AsPO5 (P212121) | r2SCAN+rVV10 | static permittivity 8